DFT results

| Compound | Symmetry | Case | Functional | Remark | Resistivity at 300 K [μΩ cm] |
|---|---|---|---|---|---|
| CaGaN | P4/nmm | - | PBEsol | - | 13 |
| NbNiGe | F4̄3m, cubic | - | r²SCAN | doubtful: two programs disagree under PBEsol | 102 |
| Sc3NbO | Pm-3m | - | r²SCAN | - | 75 |
| ordered Hf₀.₂₅Ti₀.₇₅C | Cmmm, orthorhombic | on the lattice of NbTi3C4 | r²SCAN | - | 12 |
| Ti₄SbN₂S | P6̄m2, hexagonal | on the lattice of Ti4AsN2S | PBEsol | - | 22 |
| Si₃C | P3m1, trigonal | - | PBEsol | - | 58 |
| MgAgInAl | Cm, monoclinic | - | PBEsol | - | 8 |
| HfVW | P3m1 | - | PBEsol | - | 35 |
| Zr3RhAl3Ge2 | P-62m | - | PBEsol | - | 164 |
| Hf₂MoAu | Fm3̄m, cubic | - | PBEsol | doubtful: two programs disagree under PBEsol | 19 |
| Nb₂TiMo₄ | R3m, rhombohedral | - | PBEsol | - | 11 |
| Nb₂GeC MAX phase | - | - | r²SCAN | - | 20 |
| ZnAsTe | Pmn2₁, orthorhombic | - | PBEsol | - | 40 |
| TaW₄Ti | Cmm2, orthorhombic | - | r²SCAN | - | 26 |
| Ba₂ZrNbO₆ | Fm3̄m, cubic | - | PBEsol | - | 15 |
| SrCdSi | I-4m2 | on the lattice of SrAgSi | PBEsol | - | 58 |